clean Si(111)-2×2 with adatoms, reaction SiH3Cl(g) → SiH2Cl* + H* (dissociative adsorption; SiH2Cl goes to the Si rest atom and H to the Si adatom) at an adatom and the nearest rest atom (bare Si and bare Si), 1.54 nm² cell by transition-state theory on rev-vdW-DF2//r²SCAN+rVV10 (remark: r2SCAN+rVV10 missed its lab check on barriers) -> common logarithm of the rate coefficient in s⁻¹ for reaction from the adsorbed state at T = 800 °C 9.0, common logarithm of the rate coefficient in s⁻¹ for reaction from the adsorbed state at T = 1000 °C 9.3